{"compound": "monoclinic PuBaCl₄", "space_group": "#15", "method": "r2SCAN+rVV10", "E_form [eV atom⁻¹]": -2.69}
{"compound": "monoclinic K₃BrF₆", "space_group": "#14", "method": "DFT-r2SCAN", "E_form [eV atom⁻¹]": -2.17}
{"compound": "orthorhombic YBCO6.5 (Ba₄Y₂Cu₆O₁₃)", "space_group": "#69", "method": "DFT-r2SCAN", "E_form [eV atom⁻¹]": -2.09}
{"compound": "monoclinic MnN₂H₆I₂", "space_group": "#12", "method": "r2SCAN+U+rVV10", "E_form [eV atom⁻¹]": -0.59, "expt.": "MnN2H6I2 (phase not stated): formation enthalpy -124.7 kcal/mol, or -0.4916 eV/atom (single crystal, 298 K)"}
{"compound": "orthorhombic CdSrBaSbP", "space_group": "#36", "method": "r2SCAN+rVV10", "E_form [eV atom⁻¹]": -1.09}
{"compound": "triclinic C₁₃H₁₂N₄O₉S", "space_group": "#2", "method": "r2SCAN+rVV10", "E_form [eV atom⁻¹]": -0.34}
{"compound": "orthorhombic Au₃Ca₂", "space_group": "#63", "method": "DFT-r2SCAN", "E_form [eV atom⁻¹]": -0.78}
{"compound": "orthorhombic In₃Ni₂Y", "space_group": "#63", "method": "DFT-r2SCAN", "E_form [eV atom⁻¹]": -0.34}
{"compound": "rhombohedral InGdTeSe", "space_group": "#160", "method": "r2SCAN+rVV10", "E_form [eV atom⁻¹]": -1.29}
{"compound": "Fe3Co2Ir4", "space_group": "C2/m", "method": "DFT-r2SCAN", "E_form [eV atom⁻¹]": -0.05}
{"compound": "monoclinic HoNd₂K₃O₆", "space_group": "#12", "method": "DFT-r2SCAN", "E_form [eV atom⁻¹]": -2.90}
{"compound": "monoclinic SnMgNa₂Se₄", "space_group": "#5", "method": "r2SCAN+rVV10", "E_form [eV atom⁻¹]": -1.06}